Calculated properties

ZnNi3Mn5F18 (P321) by r2SCAN+U => average volume per atom 12.0 Å³/atom
Na2Fe3O6 (C2/m) by r2SCAN+U+rVV10 => average volume per atom 11.3 Å³/atom